Calculated properties

HCOOH(ads) → COOH(ads) + H(ads) on Ru(10-15) at a PhEt precoverage of 1.8 nm⁻² (1.69 nm² cell, PhEt: ethylbenzene) was studied in rev-vdW-DF2 (remark: this method missed its lab check on clean surfaces' barriers; any barrier to entering the layer is left out; the saddle is mainly another motion than the bond's breaking), where its TS energy vs. gas-phase reactant equals -1.10 eV.